Simulation summary

* C-decorated Σ3(110) twist GB in bcc-Mo, interstitial, 4.75 solute atoms per nm²: r²SCAN + Landauer transport (remark: this method missed its lab check on pure metals' clean boundaries; may not be converged) RA_doped − RA_clean 0.136 fΩ m², resistance-area product 0.896 fΩ m², average probability of electron reflection 50.9 %, Landauer G/A 0.5682 ×10¹⁵ S/m²
* a free-standing (100) film of 6 cation layers cut from monoclinic (P21/c) Hf0.5Zr0.5O2, Hf and Zr in alternate planes, with 2 HF taken up on each face per 27 Å² cell: r²SCAN+rVV10 (remark: not checked against measurements; sensitive to the arrangement of H; the k-mesh can miss a band edge) EA (bulk band edge, mean of both faces) 3.67 eV
* In/Cl co-substituted anatase TiO₂ with 1 In on the Ti sublattice and 1 Cl on the O sublattice per 8 f.u., lowest arrangement found, stress-free, space group P1, the ideal anatase cell's axes a ≤ b: PBEsol on r²SCAN+rVV10 geometries (remark: not checked against measurements; functionals give different forms of the anatase cell) mean Z*_aa(In) 3.82 e, average Born effective charge of In along the b axis 3.24 e, mean indium Born dynamical charge along c 3.83 e, mean Z*_aa(Ti) 6.07 e, average Born effective charge of Ti along the b axis 4.95 e, mean titanium Born dynamical charge along c 5.22 e
* Ta [Im3̄m, no. 229], F at an interstitial site (Fᵢ), most stable site, F next to 6 Ta, F taken from HF with release of H2: r²SCAN+rVV10 on rescaled r²SCAN geometries (remark: not checked against measurements) solution energy without ZPE correction 0.88 eV, E_sol incl. r2SCAN ZPE 0.82 eV